Calculated properties

According to r²SCAN, BrK (P6_3/mmc, #194) (no spin) has a density of 2.20 g/cm³ and a cohesive energy of 3.01 eV/atom. In the lab, BrK (Fm-3m) shows a cohesive energy of 142 kcal/mol (six-coordinate structure). In the lab, BrK (NaCl type, Fm-3m) shows a density of 2.75 g/cm³ (293 K, X-ray).
At the r2SCAN+rVV10 level, LuTe3 (P2_1/m, #11) shows a density of 7.35 g/cm³, a cohesive energy of 3.89 eV/atom and a states at Fermi level of 0.333 per eV per atom.
At the r²SCAN level, TmNi2Sn (Fm-3m) shows a density of 10.45 g/cm³, an energy above competing phases of 48 meV/atom and a states at Fermi level of 0.63 per eV per atom.
At the optB86b-vdW level, PbHgSe2 (P3m1) shows a density of 7.83 g/cm³ and an energy above competing phases of 59 meV/atom.
According to r²SCAN, BeNa2O4Si (Cm, #8) has a density of 2.81 g/cm³ and a cohesive energy of 5.37 eV/atom.
At the r²SCAN level, KSr2Cu2Br2 (P-6m2) shows a density of 4.06 g/cm³, a cohesive energy of 3.25 eV/atom and a states at Fermi level of 0.29 per eV per atom.
According to r2SCAN+rVV10, AlBrMgTe2 (P3m1, #156) has a density of 4.31 g/cm³, an energy above competing phases of 51 meV/atom and a cohesive energy of 3.35 eV/atom.
According to r²SCAN, AsIrTe (Pmn2_1, #31) has a density of 10.58 g/cm³, an energy above competing phases of 23 meV/atom and a cohesive energy of 4.57 eV/atom. As measured, AsIrTe (pyrite type, Pa-3) has a density of 11.19 g/cm³ (298 K, X-ray density).
According to r2SCAN+U, CoF5Li3 (P2_1, #4) has a density of 3.49 g/cm³.
At the r²SCAN level, B2BaSe4 (Cccm, #66) shows a density of 4.52 g/cm³, an energy above competing phases of 15 meV/atom and a cohesive energy of 4.36 eV/atom.
According to r²SCAN, RbBrF (I4/mmm) has a density of 3.82 g/cm³, an energy above competing phases of -19 meV/atom and a cohesive energy of 2.94 eV/atom.
At the r²SCAN level, K2CN2 (C2/m) shows a density of 2.19 g/cm³, an energy above competing phases of -161 meV/atom and a cohesive energy of 4.38 eV/atom.